First-principles data

According to r2SCAN meta-GGA, nitrogen replacing carbon in CGe<sub>3</sub>Sn<sub>2</sub> (P3m1) (1 in 4) has a lattice constant a of 3.987 angstrom, a c-axis length of 9.844 angstrom, an avg. dopant–NN distance of 1.952 angstrom and a lattice volume change on a per-atom basis of 0.510 %. According to r2SCAN meta-GGA, nickel replacing gold in AuPSr (P6<sub>3</sub>/mmc) (1 in 8) has a lattice constant a of 4.274 angstrom, a c-axis length of 8.614 angstrom, a doped-site bond distance d<sub>avg</sub>, averaged over the 3 nearest neighbours of 2.291 angstrom and a lattice volume change on a per-atom basis of -1.996 %. According to r2SCAN meta-GGA, germanium replacing gallium (4-fold site) in ordered Mg<sub>0.5</sub>Zn<sub>0.5</sub>Ga<sub>2</sub>O<sub>4</sub> (R3m) (1 in 16) has a lattice constant a of 5.887 angstrom, a c-axis length of 14.41 angstrom, a doped-site bond distance d<sub>avg</sub>, averaged over the 4 nearest neighbours of 1.889 angstrom and a lattice volume change on a per-atom basis of 0.822 %. At the r2SCAN meta-GGA level, Hf<sub>2</sub>PbW (P4/mmm) shows a lattice constant a of 3.515 angstrom, a c-axis length of 6.597 angstrom, a volumetric mass density of 15.24 g cm⁻³, an avg. NN distance r<sub>NN</sub> of 2.944 angstrom and an average distance from W to its 8 nearest neighbors of 2.902 angstrom. According to r2SCAN meta-GGA, CaMgS2O8 (P-3m1) has a lattice constant a of 5.087 angstrom and a c-axis length of 6.614 angstrom. According to r2SCAN meta-GGA, ordered In<sub>0.75</sub>Ga<sub>0.25</sub>Sb (Fmm2) has a lattice constant a of 9.126 angstrom, a b-axis length of 9.132 angstrom, a c-axis length of 12.87 angstrom, a volumetric mass density of 5.580 g cm⁻³, an avg. NN distance r<sub>NN</sub> of 2.734 angstrom and an average distance from Ga to its 4 nearest neighbors of 2.674 angstrom. According to r2SCAN meta-GGA, tin replacing indium in Cu<sub>3</sub>In<sub>2</sub>PdZr<sub>2</sub> (P-4m2) (1 in 8) has a lattice constant a of 4.564 angstrom, a c-axis length of 6.421 angstrom, a doped-site bond distance d<sub>avg</sub>, averaged over the 14 nearest neighbours of 2.980 angstrom and a lattice volume change on a per-atom basis of 0.088 %. According to r2SCAN meta-GGA, Fe substituting for In (next to 4 Sb) in In5P2AsSb2 (F222) (1 in 15) has a lattice constant a of 6.111 angstrom, a b-axis length of 6.110 angstrom, a c-axis length of 31.36 angstrom, a doped-site bond distance d<sub>avg</sub>, averaged over the 4 nearest neighbours of 2.580 angstrom and a lattice volume change on a per-atom basis of -1.955 %. According to r2SCAN meta-GGA, Al<sub>2</sub>Pd<sub>7</sub>Sr<sub>3</sub> (C2/m) has a lattice constant a of 9.832 angstrom, a b-axis length of 5.676 angstrom and a c-axis length of 9.004 angstrom. At the r2SCAN meta-GGA level, Sb substituting for Te (site 3 of 4) in Cd6ZnSe3Te4 (Cm) (12.5% Sb) shows a lattice constant a of 14.81 angstrom, a b-axis length of 4.404 angstrom, a c-axis length of 13.52 angstrom, a doped-site bond distance d<sub>avg</sub>, averaged over the 4 nearest neighbours of 2.728 angstrom and a lattice volume change on a per-atom basis of -0.269 %. At the r2SCAN meta-GGA level, ordered Sn<sub>0.25</sub>Si<sub>0.75</sub> (C2/m) shows a lattice constant a of 15.11 angstrom, a b-axis length of 3.974 angstrom and a c-axis length of 6.999 angstrom. At the GGA-PBEsol level, copper replacing iron in AlFe<sub>2</sub>Mn (I4/mmm) (1 in 16) shows a lattice constant a of 3.968 angstrom, a c-axis length of 5.610 angstrom, a doped-site bond distance d<sub>avg</sub>, averaged over the 8 nearest neighbours of 2.450 angstrom and a lattice volume change on a per-atom basis of 0.828 %.